First-principles data

An O atom (in C4H12O4Ti; bonded to C and Ti; accepting an H bond from O) of reacted Ti(OMe)4 (turned into C4H13O5Ti (with OH from the slab, on Si)) on Si(100)(2×1) with 0.5 ML OH and 0.5 ML H paired on each dimer, with OH confined to one side of the row (coverage 0.85 per nm²) was studied in HSE06 ΔSCF on r2SCAN+rVV10 geometries (remark: its lab check passed, but had no case like this; the surface is metastable, as it has a lower form; other products may be lower), where its O 1s core ionization energy (relative to the vacuum level of the surface with no adsorbate, calibrated using one experimental peak) equals 535.65 eV.

an unsupported 6-cation-layer (100) slab cleaved from ferroelectric o-HfO2 (Pca21) (polar axis c, 1×2 cell, bare, doped with 1 Nb for Hf and 1 N for O per 51 Å² cell, dopants in the outermost cation layer) was studied in r2SCAN+rVV10 (remark: this method missed its lab check; the doped film is only metastable; the doped film is only metastable with the dopants in the middle), where its segregation energy from the film center, negative if favorable equals -0.888 eV per Nb.

A surface Co atom (bonded to 9 Co, and to Al of the adsorbate; level with the adsorbate-free surface's top heavy atom; one of 3 alike) beside reacted AlHMe2 (split into CH3Al (on Co), H (on Co) and CH3 (on Co)) on clean Co(0001) surface (coverage 1.19 per nm²) was studied in r2SCAN ΔSCF on r2SCAN+rVV10 geometries (remark: its lab check passed, but had no case like this; its calibration, in a metal, may not carry over; other products may be lower; about the mean of a spin-split line), where its BE(Co 2p3/2) relative to the Fermi edge with single-line experimental calibration equals 778.40 eV.

an O vacancy with added S near the interface of amorphous HfO2 on amorphous SiO2 (1.2 Å into the amorphous HfO2 from interface 1) was studied in DFT-r2SCAN (remark: one site in one model; a metastable level in HSE06; includes a wider rearrangement of the stack; the same calculation in HSE06 missed its lab check), where its thermodynamic transition level ε(+3/+2) relative to the valence band maximum of amorphous HfO2 equals 0.61 eV.

Within HSE06 on r2SCAN geometries, an In atom (bonded to 6 O at 2.09 to 2.33 Å) in amorphous phase of InGaZnO4 (3 K/ps quench) (defect-free, quenched sample 6) (remark: such values missed their lab check, which had only other elements; a learned potential made the glass) is found to have a ¹¹⁵In quadrupole coupling C_Q (eQV_zz/h) of 230 MHz.

Within DFT-r2SCAN, cleavage through a sheet of Zr on Ti sites in the (100) plane of TiN (Fm-3m) (2.79 Zr per nm² or 1 per 4 primitive cells of the plane, neutral cell, cut between atomic planes 2.12 Å apart, with Ti and N outermost on both sides) (remark: not checked against measurements) is found to have a change in relaxed work of separation per Zr atom (bulk-to-surface segregation energy, negative if embrittling) of -0.53 eV, a relative change in relaxed W_sep vs. the pure crystal of -8.0 % and a relaxed cleavage energy (sum over both faces) of 2.72 J m-2.

Within LAK on r2SCAN geometries, a Zn atom (bonded to 4 O; 3.91 Å from the defect) at interstitial H (charge -1; as a hydroxyl; nearest metals Zn at 2.4 Å, Zn at 2.5 Å, Zn at 2.6 Å, Zn at 2.6 Å and Ga at 3.2 Å) in a-GaZnO (Ga:Zn = 1:2) (remark: such values missed their lab check; a learned potential made the glass; metals trap two of the electrons, and in HSE06 such forms are almost never as stable as charge +1; includes a lasting rearrangement of the glass) is found to have a zinc-67 quadrupolar coupling C_Q of 25.7 MHz.

B_Be–V_Be in wurtzite BeO (charge -1, atom: O with 1 B at 1.42 Å and 2 Be at 1.62 Å, 1.4 Å from the defect) was studied in HSE06 ΔSCF on r2SCAN geometries (remark: such values missed their lab check), where its ΔBE(O 1s) vs. defect-free bulk equals -0.70 eV.